DFT results

According to RPBE ΔSCF on r²SCAN+rVV10 geometries, a surface Si atom (bonded to 3 Co and 3 Si, and to N of the adsorbate; 0.1 Å below the adsorbate-free surface's top heavy atom) beside intact adsorbed NH3 on bare CoSi2(111), ending in a Si-Co-Si trilayer (coverage 0.91 per nm²) (remark: its lab check passed, but had no case like this) has a core-level Si 2p3/2 binding energy (from the Fermi level, calibrated to one measured line) of 99.65 eV and a core-level Si 2p3/2 binding-energy shift (relative to the substrate's own line) of 0.15 eV.

At the HSE06 ΔSCF on r²SCAN+rVV10 geometries level, a surface Si atom (bonded to 3 Si, and to Si of the adsorbate; 0.4 Å below the adsorbate-free surface's top heavy atom) beside intact adsorbed SiH2(NMe2)2 on clean (100) surface of silicon with p(2×2) ordering of buckled dimers (adsorption density 0.85 nm⁻²) (remark: its lab check passed, but had no case like this; partly dissociated, with a bond stretched by over 18%) shows a core-level Si 2p3/2 binding energy (from the vacuum level of the adsorbate-free surface, calibrated to one measured line) of 104.26 eV and a core-level Si 2p3/2 binding-energy shift (relative to the substrate's own line) of -0.04 eV.

At the r²SCAN ΔSCF on r²SCAN+rVV10 geometries level, a Si atom (in C4H11NSi; bonded to 2 C and N, and to N of the surface) of reacted SiMe3(NMe2) (split into C4H11NSi (on N and Si), H (on N) and CH3 (on Si)) on clean (0001) surface of β-Si₃N₄ (adsorption density 0.67 nm⁻²) (remark: its lab check passed, but had no case like this; the surface is metastable, as it has a lower form; other products may be lower) shows a core-level Si 2p3/2 binding energy (from the vacuum level of the adsorbate-free surface, calibrated to one measured line) of 107.78 eV, a core-level Si 2p3/2 binding-energy shift (relative to the substrate's own line) of 0.97 eV, an initial-state part of the Si 2p3/2 shift (relative to the substrate's own line) of 1.00 eV and a final-state (screening) part of the Si 2p3/2 shift (relative to the substrate's own line) of -0.03 eV.

At the r²SCAN ΔSCF on r²SCAN+rVV10 geometries level, a Si atom (bonded to 2 H, and to O of the surface) of intact adsorbed SiH2 on low-cristobalite SiO₂ (101) facet terminated by single silanols at 4.9/nm² (adsorption density 0.61 nm⁻²) (remark: its lab check passed, but had no case like this; at best metastable, as a reacted form is lower) shows a core-level Si 2p3/2 binding energy (from the vacuum level of the adsorbate-free surface, calibrated to one measured line) of 106.05 eV, a core-level Si 2p3/2 binding-energy shift (relative to the substrate's own line) of -2.59 eV, an initial-state part of the Si 2p3/2 shift (relative to the substrate's own line) of -2.19 eV and a final-state (screening) part of the Si 2p3/2 shift (relative to the substrate's own line) of -0.40 eV.

According to PBEsol ΔSCF on r²SCAN+rVV10 geometries, a Si atom (bonded to 3 C and Cl) of intact adsorbed SiMe3Cl on bare Ir(111) (coverage 0.98 per nm²) (remark: its lab check passed, but had no case like this; at best metastable, as a reacted form is lower) has a core-level Si 2p3/2 binding energy (from the Fermi level, calibrated to one measured line) of 100.84 eV.

At the RPBE ΔSCF on r²SCAN+rVV10 geometries level, a surface Si atom (bonded to 4 Ti, and to Ta of the adsorbate; 0.1 Å above the adsorbate-free surface's top heavy atom) beside reacted Ta(NMe2)5 (split into C8H24N4Ta (on Si and Ti) and C2H6N (on Ti)) on clean C54-TiSi₂(001) slab (adsorption density 0.64 nm⁻²) (remark: its lab check passed, but had no case like this; the thin slab distorts; the surface is metastable, as it has a lower form; other products may be lower) shows a core-level Si 2p3/2 binding energy (from the Fermi level, calibrated to one measured line) of 99.15 eV and a core-level Si 2p3/2 binding-energy shift (relative to the substrate's own line) of 0.07 eV.

According to PBEsol ΔSCF on r²SCAN+rVV10 geometries, a surface Si atom (bonded to 4 Ni and Si, and to Al of the adsorbate; 0.1 Å above the adsorbate-free surface's top heavy atom; one of 2 alike) beside reacted AlMeCl2 (split into AlCl2 (on Ni and Si) and CH3 (on Si)) on clean (010)-oriented NiSi surface (Pnma convention, b shorter than a and c) (adsorption density 0.89 nm⁻²) (remark: its lab check passed, but had no case like this; the thin slab distorts; the surface is metastable, as it has a lower form; other products may be lower) has a core-level Si 2p3/2 binding energy (from the Fermi level, calibrated to one measured line) of 98.96 eV and a core-level Si 2p3/2 binding-energy shift (relative to the substrate's own line) of -0.80 eV.